formula; system; method; effective coordination of O atoms; mean bond length at O sites [Å]
layered hexagonal Zn₀.₆₇Mg₀.₃₃O (layers constrained to be planar) doped with 4.17% Li on the cation sublattice and charge-compensated by 2.08% vacancies on the O sublattice; zero external stress, random alloy modelled by one Zn₃₀Mg₁₆Li₂O₄₇ SQS; r2SCAN+rVV10; 4.7; 2.029